Calculated properties

1. silver tantalum niobium oxide (Ag2TaNbO6) (P4/mmm, tetragonal), (110) face: r2SCAN meta-GGA surface energy 1.00 J/m^2
2. magnesium zirconium oxide (Mg2Zr5O12) (P-1, triclinic), (10-4) face: r2SCAN meta-GGA surface energy 1.15 J/m^2
3. Au7Sb (Fm-3m), (110) surface: r2SCAN meta-GGA surface energy 0.59 J/m^2
4. magnesium zinc selenide (MgZn2Se3) (Cc, monoclinic), (33-1) face: r2SCAN meta-GGA surface energy 0.46 J/m^2
5. Ti3P-type Nb3Si, (210) face: r²SCAN+rVV10 surface energy 2.78 J/m^2
6. Ba8Sr7Bi8ZnIn8O48 (P1), (2-10) surface: r2SCAN meta-GGA (remark: may be polar) surface energy 1.14 J/m^2
7. V10Ge3Si3 (Fmm2, orthorhombic), (131) face: r2SCAN meta-GGA surface energy 2.13 J/m^2
8. barium bismuth tantalum oxide (BaBi2Ta2O9) (Cmc21, orthorhombic), (311) face: r2SCAN meta-GGA surface energy 1.00 J/m^2
9. Y-Pt-Bi compound Y5Pt2Bi (I4/mcm, tetragonal), (105) face: r2SCAN meta-GGA surface energy 0.99 J/m^2
10. nickel aluminum germanide (Ni6AlGe) (Fm-3m, cubic), (110) face: r2SCAN meta-GGA surface energy 2.28 J/m^2
11. Hf15WO32 (Cm), (010) surface: r2SCAN meta-GGA surface energy 1.43 J/m^2
12. InSb15Br48 (Cm, monoclinic), (13-1) face: r²SCAN+rVV10 surface energy 0.16 J/m^2